| formula | method | remark | electron barrier from the first layer into the second [eV] |
|---|---|---|---|
| GaAs0.875P0.125/In0.3125Al0.6875As0.3125P0.6875 on GaAs(001) | HSE06+SOC | - | 0.059 |
| In0.125Al0.6875Ga0.1875As0.5625P0.4375/In0.4375Al0.5625P heterojunction on a (001) GaAs substrate | HSE06+SOC | - | -0.007 |
| InP/In0.1875Al0.8125As0.875P0.125 heterojunction on a (001) InP substrate | HSE06+SOC | - | 0.441 |
| GaN/In0.25Al0.625Ga0.125N heterojunction on a (0001) GaN substrate | HSE06+SOC | the electron barrier from the first layer into the second missed its lab check | -0.067 |